Simulation summary

1. tetragonal PdCuAsO in P4/nmm, +1.5% equibiaxial strain in (001), other strain components zero: GGA-PBEsol density of states N(E) averaged over approximately E_F ± 0.2 eV 0.536 states/eV per atom, energy relative to the unstrained structure 5.161 meV atom⁻¹, average of the two in-plane principal stresses (tension taken as positive) 3.966 GPa